cubic ordered Ga0.875Al0.125P (F-43m, No. 216), Ga-site Mg, Wyckoff position 24g (0.0, 0.25, 0.25), chemical potential limit giving the lowest defect formation energy
functional: r²SCAN with HSE06 band edges
formation energy with Fermi level at valence band top (charge 0): 1.50 eV
formation energy with Fermi level at valence band top (charge -1): 1.57 eV

rhombohedral copper scandium oxide(01-15) surface, outermost layer a half layer of ScO2, subsurface Cu
functional: r²SCAN
filled surface states above valence top: 0.47 eV
empty surface states below conduction bottom: 0.96 eV
tensile surface stress averaged over directions: 0.9 N/m

Cu2(PO4)F (C2/c), neutral P vacancy, P-rich
functional: r²SCAN
formation energy: 11.32 eV

monoclinic ScGaO3(100) surface (C2/c, No. 15), outermost layer Ga, subsurface O, from the bulk band edges
functional: HSE06
ionization potential: 8.77 eV

monoclinic YIn3S6 (P2_1/m, No. 11), S-site F, Wyckoff position 2e (0.96, 0.25, 0.1), at the chemical potential limit most favorable to the defect
functional: r²SCAN with HSE06 band edges
remark: further charges may be stable
formation energy with Fermi level in mid gap: -0.06 eV

hexagonal VSe (vanadium monoselenide) (P6_3/mmc, No. 194), (10-10) face, outermost layer Se, subsurface 2 V
functional: r²SCAN
surface energy: 0.99 J/m²

(NbxV1−x)2CAs (x = 0.25) (P6_3/mmc, No. 194), random substitutional alloy
functional: r²SCAN
volume: 12.5 Å³ per atom

monoclinic Sr3B6O11F2 (P2_1, No. 4), B-site Si, Wyckoff site 2a, x = 0.1, y = 0.86, z = 0.94
functional: r²SCAN with HSE06 band edges
transition level above valence band (+1/-1): 5.08 eV
transition level below conduction band (+1/-1): 2.16 eV

monoclinic BeAs2 (C2/c, No. 15), As-site N, 8f site at (0.17, 0.06, 0.93), most favorable growth conditions for the defect
functional: r²SCAN with HSE06 band edges
formation energy with Fermi level in mid gap: 2.96 eV

rhombohedral CdCN2 (cadmium cyanamide) (R-3m, No. 166), Cd-site Y
functional: r²SCAN with HSE06 band edges
unpaired electrons (charge +1): 0.00
unpaired electrons (charge 0): 1
unpaired electrons (charge -1): 0.00

monoclinic Fe5O8 (C2/m, No. 12)
functional: r²SCAN+U
nearest neighbours (Fe–O): 1.81 Å

tetragonal GdAu2Si2(101) surface (I4/mmm, No. 139), outermost layer a half layer of Gd, subsurface Au
functional: r²SCAN
tensile surface stress averaged over directions: 0.8 N/m

hexagonal Mg3MnH7(10-10) surface (P6_3/mmc, No. 194), outermost layer Mg2H3, subsurface 4 H
functional: r²SCAN
theoretical gap at face: 2.10 eV

monoclinic LuNbO4 (lutetium niobate) (P2/c, No. 13), O-site N, Wyckoff position 4g (0.26, 0.44, 0.98), chemical potential limit giving the lowest defect formation energy
functional: r²SCAN with HSE06 band edges
remark: further charges may be stable
formation energy with Fermi level in mid gap: 1.94 eV

trigonal MgZnCoF6(10-10) surface (P-31c, No. 163), outermost layer ZnF2 (out of ZnCoF4), subsurface CoF2 (out of ZnCoF4) and Mg2F4
functional: r²SCAN+U
theoretical gap at face: 3.15 eV

cubic Nb6RhPd(110) surface (Pm-3, No. 200), outermost layer RhPd, subsurface 2 Nb
functional: r²SCAN
work function: 4.34 eV

triclinic Ca2(Se2O5)(SeO3) (P-1, No. 2), O vacancy defect, lattice site 2i, frac. coords [0.25, 0.07, 0.96]
functional: HSE06
remark: further charges may be stable
transition level above valence band (+2/+1): 1.33 eV
transition level below conduction band (+2/+1): 3.59 eV
transition level above valence band (+1/0): 2.09 eV
transition level below conduction band (+1/0): 2.83 eV

monoclinic Gd(NO3)(OH)2(10-1) surface (P2_1, No. 4), outermost layer a half layer of O, subsurface N (out of NO), O (out of GdO), O, Gd (out of GdO), O (out of NO), H, H, a half layer of O and 2 O
functional: r²SCAN+rVV10
surface energy: 0.68 J/m²

monoclinic Ca5Al2Si3O14(10-1) surface (C2/c, No. 15), outermost layer Si, subsurface CaO, from the bulk band edges
functional: r²SCAN
ionization potential: 5.73 eV

tetragonal PdSn2(116) surface (I4_1/acd, No. 142), outermost layer Sn, subsurface 2 Sn
functional: r²SCAN
surface energy: 0.64 J/m²

quadruple perovskite SrCu3Ru4O12(211) surface, outermost layer O, subsurface O
functional: r²SCAN
mean surface energy: 1.53 J/m²
mean tensile surface stress averaged over directions: 0.7 N/m

cubic Co2HfAl(110) surface (Fm-3m, No. 225), outermost layer Co2HfAl, subsurface Co2HfAl
functional: r²SCAN
work function: 4.32 eV

hexagonal ordered W0.5Mo0.5S2 (P-6m2, No. 187), S-site N, Wyckoff site 2h, x = 1/3, y = 2/3, z = 0.13
functional: r²SCAN+rVV10 with HSE06 band edges
transition level above valence band (0/-1): 0.31 eV
transition level below conduction band (0/-1): 1.06 eV

ε-Ag2V4O11 (C2/m), O vacancy, site 4i at 0.18 0 0.02, in equilibrium with the phases into which the crystal would decompose
functional: r²SCAN with HSE06 band edges
remark: further charges may be stable
formation energy with Fermi level at valence band top (charge +2): -1.50 eV
formation energy with Fermi level at valence band top (charge +1): -0.01 eV